Ti2Ni3Pd3 (C222, No. 21) was studied in WC (remark: doubtful: it includes the strain energy of another functional's geometry), where its energy of mixing from TiPd3 and TiNi3 in the I4/mmm structure equals 40.32 meV/atom.